tetragonal Cd2TeSe (No. 115) | DFT-HSE06 | computed E_g: 1.3 eV
cubic Sn3Na (No. 221) | DFT-r2SCAN | computed E_g: 0.0 eV
monoclinic Ga3AlZn6O12 (No. 6) | DFT-HSE06 | computed E_g: 2.8 eV
hexagonal Pd3Mn3Si2Ge (No. 174) | DFT-PBE | computed E_g: 0.0 eV
rhombohedral AlInMgO4 (No. 160), (11-20) facet, 6.6 Å thick | DFT-PBEsol | computed E_g: 1.9 eV
tetragonal PbF2 (No. 92), (001) facet, 8.0 Å thick | r²SCAN+D3(BJ) | computed E_g: 5.0 eV [observed: bulk PbF2 (CaF2 type, Fm-3m): band gap = 5.0 eV (approximate)]
Ga2AsSb (R3m), (11-20) surface, 10.4 Å film | DFT-PBEsol | computed E_g: 0.5 eV [observed: bulk GaAs0.5Sb0.5 (alloy, F-43m): band gap = 0.81 eV]
trigonal NiPtCo (No. 156), (11-20) facet, 5.3 Å thick | DFT-PBE | computed E_g: 0.0 eV
rhombohedral InBP2 (No. 160), (11-20) facet, 7.4 Å thick | DFT-PBEsol | computed E_g: 0.6 eV
SiGe3O8 (P2) | DFT-HSE06 | computed E_g: 4.7 eV
α-SrSi2, (001) facet, 9.8 Å thick | DFT-HSE06 | computed E_g: 0.0 eV [observed: bulk SrSi2 (SrSi2 type, P4332): band gap = 0.04 eV (thermal gap from carrier density at 180-300 K, Hall carrier density)]
trigonal NaYOS (No. 156) | DFT-PBE | computed E_g: 3.3 eV
V2TaNbO8 (Pmm2) | DFT (LDA) | computed E_g: 0.0 eV
monoclinic Mo2W (No. 12) | DFT-PBEsol | computed E_g: 0.0 eV
GeSb2Te4 (R3m) | optB88-vdW | computed E_g: 0.2 eV
Ge2Sb4Se3Te5 (Cm), sheet, 1 layer | HSE06@PBE | computed E_g: 0.6 eV